| Crystal | System | Theory | Remark | Result |
|---|---|---|---|---|
| c-[CCCH2CHCHCHCH2CH]* + O* → c-[CCCH2CHCHCCH2CH]* + OH* on Rh(111) | - | rev-vdW-DF2 | not checked against measurements | reaction energy (each species adsorbed separately) 0.21 eV |
| gaseous Mg(thd) | name: (2,2,6,6-tetramethyl-3,5-heptanedionato)magnesium | PBE0-D3(BJ)//ωB97X-D3(BJ) | not checked against measurements | vertical ionization energy 6.26 eV; adiabatic ionization energy 5.95 eV; vertical electron affinity 0.41 eV; adiabatic electron affinity 0.59 eV; anion vertical detachment energy 0.78 eV |